PBEsol predicts that Si: silicon with 2 B added and 4 Si removed, in charge state −1, structure e073df has an E − E_initial of -0.11 eV.